FeCo in Imma by DFT-PBE => E_form 0.05 eV/atom
SnSi3O8 in C2 by SevenNet-l3i5+D3(BJ) (machine-learned potential) => E_form -2.43 eV/atom
ordered CuS0.6Se0.4 in R3m by MACE-MPA-0 (machine-learned potential) => E_form -0.17 eV/atom
Sr2TiRuO6 in P4/mmm by DFT-PBE => E_form -2.48 eV/atom
RuZrSr2O6 in I4/m by DFT-PBE => E_form -2.55 eV/atom
InCuSn in I4/mmm by PBEsol+D3(BJ) => E_form 0.03 eV/atom
Nb2ZrHfO8 in I-4 by DFT-PBEsol => E_form -3.01 eV/atom
Ge2CO6 in C2 by DFT-r2SCAN => E_form -1.49 eV/atom
Na2TeO4 in Fddd by DFT-PBE => E_form -1.37 eV/atom; vs experiment: Na2TeO4 (phase not stated): formation enthalpy -1270.7 kJ/mol (298 K)
Ti3SrPb2O9 in Amm2 by DFT-PBE (remark: doubtful: it includes the strain energy of another functional's geometry) => E_form -2.55 eV/atom
MoHfTi2C4 in P2/m by PET-OMat-S (machine-learned potential) => E_form -0.69 eV/atom
trigonal Cs3Sb2Cl9 in P-3m1 by PET-OMat-S (machine-learned potential) => E_form -1.62 eV/atom